formula & case & functional & avg. bond length (stretching bonds) [angstrom] \\
\hline
alpha-cristobalite SiO2 (101) surface carrying 4.9 × 10¹⁴ single silanols/cm² & band of the antisymmetric C-H stretch of CH3 bonded to N (the lower in wavenumber of 2 such; 2 modes per cell) at the reacting site before the step O-Hf(C5H5)(NMe2)(OH)* + H2O → O-Hf(C5H5)(OH)2* + HNMe2 (earlier: HfCp(NMe2)3 binds at O-H and loses NMe2 as HNMe2, then H2O replaces the grafted group's NMe2 with OH, releasing HNMe2), A_cell = 1.6 nm² & rev-vdW-DF2 & 1.109 \\